Within r²SCAN, an O atom (neighbours Ga at 1.85 Å (which has 5 O), Ga at 1.92 Å (4 O), Ga at 1.96 Å (4 O); 2.35 Å from the defect) at an O vacancy holding one H (charge -1; as H on metal; the missing O was bonded to 3 Ga; nearest metals Ga at 1.5 Å, Ga at 1.7 Å, Ga at 2.0 Å, Ga at 3.1 Å and Ga at 3.3 Å) in amorphous-phase Ga2O3 (remark: not checked against measurements; a learned potential made the glass; metals trap two of the electrons; without the cell's charged background, about 0.2 eV higher per unit of positive charge; with the core hole its sign may differ) is found to have an initial-state O 1s binding energy relative to the average for oxygen in the defect-free film of -0.33 eV and an initial-state O 1s core-level binding energy shift relative to the same atom in the defect-free structure of -0.40 eV.

Within HSE06 ΔSCF on r2SCAN+rVV10 geometries, a surface Al atom (bonded to 3 F, and to Cl of the adsorbate; 0.4 Å above the adsorbate-free surface's top heavy atom) beside reacted HfCl4 (split into Cl3Hf (on F) and Cl (on Al)) on fluorinated α-Al2O3(1-102) with 8.2 terminal and 8.2 bridging F per nm² (at a coverage of 0.82/nm²) (remark: its lab check passed, but had no case like this; the surface is metastable, as it has a lower form; its calibration, in a metal, may not carry over; other products may be lower) is found to have a BE(Al 2p3/2) relative to E_vac of the surface prior to adsorption (single-line experimental calibration) of 84.90 eV.